DFT results

[r2SCAN] Sn₂HgO₂Cl₂ (C2/m, monoclinic): one-third of the trace of the high-frequency dielectric tensor = 4.755, static refractive index n(0) averaged over directions = 2.181
[HLE16] Ba2Pb2SbSe2Br (I4/mmm): one-third of the trace of the high-frequency dielectric tensor = 7.427, static refractive index n(0) averaged over directions = 2.725
[PBEsol] Mg₄ZnSe₂Te₃ (R3m, rhombohedral) (remark: doubtful): one-third of the trace of the high-frequency dielectric tensor = 5.999, static refractive index n(0) averaged over directions = 2.449
[PBEsol] CaSnSe2 (R-3m) (remark: doubtful): one-third of the trace of the high-frequency dielectric tensor = 10.02, average κL at 300 K = 2.395 W/m·K, in-plane (⊥ c) lattice thermal conductivity at 300 K = 2.288 W/m·K, lattice contribution to the c-axis thermal conductivity at 300 K = 2.611 W/m·K, mean phonon thermal conductivity κph at 300 K, excluding phonon-isotope scattering = 2.431 W/m·K, static refractive index n(0) averaged over directions = 3.166
[r²SCAN+D3(BJ)-ATM] HfZrGe₂O₈ (I4̄m2, tetragonal): one-third of the trace of the high-frequency dielectric tensor = 4.077, static refractive index n(0) averaged over directions = 2.019, refractive index difference ne − no = 0.096
[PBEsol] SnO₂ (Pbca, orthorhombic) (remark: doubtful): one-third of the trace of the high-frequency dielectric tensor = 4.586, static refractive index n(0) averaged over directions = 2.142 [lab value: SnO2 (rutile, P42/mnm): electronic permittivity = 4, refractive index = 2.006]
[AM05] Ba2BiTaO6 (R-3): one-third of the trace of the high-frequency dielectric tensor = 5.614, static refractive index n(0) averaged over directions = 2.369, refractive index difference ne − no = -0.022
[SOGGA11] NaLiGeF6 (P312): one-third of the trace of the high-frequency dielectric tensor = 1.853, static refractive index n(0) averaged over directions = 1.361, refractive index difference ne − no = -0.027